Simulation summary

Formula & System & Theory & Remark & O-H stretching frequency in the harmonic approximation [cm^-1] & O–H distance [Å] & Bader charge of H [e] \\
\hline
low-density a-InGaZnO$_4$ (5.24 g/cm³) with interstitial H & hydroxyl form, q = -1, O bound to Zn/In at 2.06/2.19 Å, next-closest O to H 2.24 Å away & DFT (r2SCAN) & a learned potential made the glass; this method's wavenumbers just missed their lab check & 3762 & 0.964 & 0.57 \\